r2SCAN predicts that SrV2B2O7 (R32) has a largest spin moment on one atom of 1.800 μB. r2SCAN gives ordered LiTa0.5Nb0.5O3 (R3) (at 8 GPa) a volume of 10.0 Å³ per atom.